revTPSS gives CaMg11Al in C2/m a D_calc of 1.82 g cm⁻³ and a DOS at EF of 0.42 per eV per atom. rev-vdW-DF2 gives K2AuZn in R3m a D_calc of 3.75 g cm⁻³, a formation energy with respect to competing phases of 10 meV/atom and a DOS at EF of 0.51 per eV per atom. DFT (r2SCAN) predicts that Y5SbTe4 in I4/mmm has a D_calc of 6.07 g cm⁻³, a formation energy with respect to competing phases of 22 meV/atom, a cohesive energy of the solid of 4.74 eV/atom and a DOS at EF of 0.54 per eV per atom. r2SCAN+rVV10 gives InAlO3 in P6_3/mmc a D_calc of 5.84 g cm⁻³, a formation energy with respect to competing phases of 31 meV/atom and a cohesive energy of the solid of 5.60 eV/atom. DFT (r2SCAN) gives La4Ni3Rh in Pmm2 a D_calc of 7.54 g cm⁻³, a formation energy with respect to competing phases of 6 meV/atom, a cohesive energy of the solid of 4.79 eV/atom and a DOS at EF of 0.70 per eV per atom. Measurements on BaTiO3 (P4mm) find a density of 6.02 g/cm³ (perovskite). DFT (r2SCAN) gives tetragonal perovskite BaTiO3 a D_calc of 5.97 g cm⁻³, a formation energy with respect to competing phases of -38 meV/atom and a cohesive energy of the solid of 6.44 eV/atom. DFT (r2SCAN) gives Zr3TaN4 in R-3m a D_calc of 9.09 g cm⁻³, a formation energy with respect to competing phases of 98 meV/atom, a cohesive energy of the solid of 7.21 eV/atom and a DOS at EF of 0.34 per eV per atom. DFT (r2SCAN) predicts that α-NaFeO2-type SrHfN2 has a D_calc of 8.56 g cm⁻³, a formation energy with respect to competing phases of 17 meV/atom and a cohesive energy of the solid of 6.03 eV/atom. DFT (r2SCAN) predicts that Zr3Cu3Sn3H2 in P-62m has a D_calc of 8.01 g cm⁻³, a formation energy with respect to competing phases of 58 meV/atom, a cohesive energy of the solid of 4.27 eV/atom and a DOS at EF of 0.33 per eV per atom. In the lab, Li2SiO3 (Cmc21) shows a density of 2.52 g/cm³. r2SCAN+rVV10 gives Li2SiO3 in Cmc2_1 a D_calc of 2.58 g cm⁻³, a formation energy with respect to competing phases of -45 meV/atom and a cohesive energy of the solid of 5.52 eV/atom. DFT (r2SCAN) predicts that Ti4Al3C6 in P6_3/mmc has a D_calc of 4.16 g cm⁻³, a formation energy with respect to competing phases of 38 meV/atom, a cohesive energy of the solid of 6.43 eV/atom and a DOS at EF of 0.09 per eV per atom. Experimentally, LaC2 (I4/mmm) has a density of 5.29 g/cm³ (tetragonal, 298 K). r2SCAN+rVV10 gives tetragonal LaC2 a D_calc of 5.32 g cm⁻³, a formation energy with respect to competing phases of -17 meV/atom, a cohesive energy of the solid of 6.88 eV/atom and a DOS at EF of 0.33 per eV per atom. DFT (r2SCAN) gives V2CrRe in Fm-3m a D_calc of 10.59 g cm⁻³, a formation energy with respect to competing phases of 44 meV/atom, a cohesive energy of the solid of 5.34 eV/atom and a DOS at EF of 0.57 per eV per atom. DFT-PBEsol predicts that Ti2TaC2 in C2/c has a D_calc of 8.19 g cm⁻³, a formation energy with respect to competing phases of 57 meV/atom and a DOS at EF of 0.43 per eV per atom. DFT (r2SCAN) gives Na4UMo4O16 in I4_1/a a D_calc of 4.27 g cm⁻³, a formation energy with respect to competing phases of -7 meV/atom and a cohesive energy of the solid of 5.51 eV/atom. r2SCAN+rVV10 predicts that TaReO6 in P21/m has a D_calc of 7.57 g cm⁻³, a formation energy with respect to competing phases of 43 meV/atom and a cohesive energy of the solid of 6.43 eV/atom. DFT (r2SCAN) predicts that Cu7TlP16 in P1 has a D_calc of 4.49 g cm⁻³, a formation energy with respect to competing phases of 77 meV/atom and a cohesive energy of the solid of 3.57 eV/atom. When Fe2BP3O12 (P63/m) is measured, the density is 3.27 g/cm³ (hexagonal, calculated from X-ray cell). r2SCAN+U predicts that Fe2BP3O12 in P63/m has a D_calc of 3.25 g cm⁻³ and a formation energy with respect to competing phases of -3 meV/atom. DFT (r2SCAN) gives Na2CdGe2Se6 in Cc a D_calc of 4.20 g cm⁻³, a formation energy with respect to competing phases of 3 meV/atom and a cohesive energy of the solid of 3.10 eV/atom. DFT (r2SCAN) predicts that Mg2TeO5 in Cmcm has a D_calc of 4.37 g cm⁻³, a formation energy with respect to competing phases of 44 meV/atom and a cohesive energy of the solid of 4.57 eV/atom. DFT (r2SCAN) gives Sr5Fe5O14 in Pmmm a D_calc of 5.49 g cm⁻³, a formation energy with respect to competing phases of 17 meV/atom, a cohesive energy of the solid of 5.32 eV/atom and a DOS at EF of 0.11 per eV per atom. DFT (r2SCAN) gives Fe3Ge2 in R-3m a D_calc of 7.53 g cm⁻³, a formation energy with respect to competing phases of 24 meV/atom, a cohesive energy of the solid of 4.39 eV/atom and a DOS at EF of 0.51 per eV per atom. DFT (r2SCAN) predicts that ZnAlAsSe in Pmn21 has a D_calc of 4.49 g cm⁻³, a formation energy with respect to competing phases of 2 meV/atom and a cohesive energy of the solid of 3.35 eV/atom. DFT (r2SCAN) gives U2NiSb4 in P-4m2 a D_calc of 9.67 g cm⁻³, a formation energy with respect to competing phases of -48 meV/atom, a cohesive energy of the solid of 4.28 eV/atom and a DOS at EF of 0.50 per eV per atom.